First-principles data

TiN(111), with a full layer of O in the places of the next N, and H on one O in three versus amorphous Si3N4 with 4.3 NH2 and 4.3 NH per nm², initial uptake of bis(acetylacetonato)dioxomolybdenum with no inhibitor, precursor at 10 Pa by transition-state theory on optB88-vdW//r2SCAN+rVV10 (no better than guessing on published processes) (remark: r2SCAN+rVV10 missed its lab check on sticking probabilities; first steps on ideal surfaces, not a film's selectivity; one patch of a glass that a learned potential made; the limits are for a further step that takes 1 s or no time; the slab has a lower form; this approach missed its lab check on selectivity; uptake on Si3N4 may be too low; uptake on oxidised TiN may be too low) -> lower limit of log10 of the uptake rate on oxidised TiN over that on Si3N4 (250 °C) -5.1, upper limit of log10 of the uptake rate on oxidised TiN over that on Si3N4 (250 °C) 0.8